- Ti₂Pt₂SnSi (Pm), Si vacancy, Wyckoff position 1a (0.25, 0, 0.24): DD-RSH-CAM (2+/+) charge transition level above the VBM 0.10 eV, (2+/+) charge transition level below the CBM 1.12 eV, (+/0) charge transition level above the VBM 0.19 eV, (+/0) charge transition level below the CBM 1.03 eV, (0/−) charge transition level above the VBM 0.52 eV, (0/−) charge transition level below the CBM 0.70 eV